| Compound | Space group | Case | Functional | Result |
|---|---|---|---|---|
| AlMg2LiO4 | Cmmm | (021) face | r2SCAN | ionization energy 5.77 eV |
| Ba6Hf5TiO18 | Amm2 | - | r2SCAN | D_calc 7.91 g/cm³; energy above the convex hull of competing phases 1 meV/atom; cohesive energy Ec 6.94 eV atom⁻¹ |
| CaCoO(AsO4) | C2/c | - | r2SCAN | mean atomic volume 11.8 Å³ per atom |
| La2Na2Cs4H3F9 | Pm-3m | - | r2SCAN | formation energy from the elements -2.73 eV atom⁻¹ |
| SnAlInCdN4 | I-4 | - | r2SCAN | net spin moment 0.00 μB/atom |
| TaThC2 | Pnma | - | PBEsol | mean atomic volume 14.6 Å³ per atom |
| Rb4Ta5W10N20 | Amm2 | - | r²SCAN+rVV10 | formation energy from the elements -0.81 eV atom⁻¹ |
| K12OS5 | P-62m | - | r²SCAN+rVV10 | formation energy from the elements -1.23 eV atom⁻¹ |
| Pt2Sb3Te | P21 | temperature: 1200 | PET-MAD, by classical dynamics at 300 K | linear thermal expansion coefficient at 300 K from molecular dynamics with a universal interatomic potential 7.7 ppm/K |
| Zr26N27 | Fm-3m | element: N | r2SCAN | electric field gradient Vzz at the N site -0.46 10²¹ V/m²; asymmetry parameter of the electric field gradient at the nitrogen site 0.24; ¹⁴N NQCC 0.226 MHz; upper NQR transition frequency ν_+ of ¹⁴N 0.183 MHz |
| InScPbTeSe6 | C2 | - | r²SCAN+rVV10 | formation energy from the elements -0.76 eV atom⁻¹ |
| Ce2Ta4C5 | C2/m | (001) surface | r2SCAN | WF 2.45 eV |